First-principles data

| compound | symmetry | case | method | remark | substitution energy [eV] |
|---|---|---|---|---|---|
| InGa$_{2}$N$_{3}$ | P3m1, #156 | Mn on the Ga site (site 1 of 4), substitution level 1/12 | DFT-PBEsol | - | 1.69 |
| ZrTa2WC4 | Cmmm | Mo substituting for W, 1 in 4 | DFT-PBE | - | -0.14 |
| hexagonal GaTe | - | Ge on the Ga site, substitution level 1/16 | PET-OMat-S (machine-learned potential) | doubtful: it includes the strain energy of another functional's geometry | 1.01 |
| Pt$_{3}$GeSi | Cmcm, #63 | Sn on the Ge site, substitution level 1/6 | PET-OMat-S (machine-learned potential) | - | 0.21 |